Calculated properties

When Cd_Ag in Ag2YSr2 (space group P4/mbm) (1 in 12) is calculated with DFT-PBEsol, the energy of substitution is 0.05 eV. We ran DFT-r2SCAN on Br_Se (site 1 of 4) in In2Zn3Se6 (space group R3) (1 in 18) and found that its energy of substitution is 1.15 eV.